* PtMgSi in Pnma: r2SCAN current spin polarization (I_maj − I_min)/(I_maj + I_min) 0.0 %
* RhCoFe2 in Fm-3m: r2SCAN current spin polarization (I_maj − I_min)/(I_maj + I_min) 68 %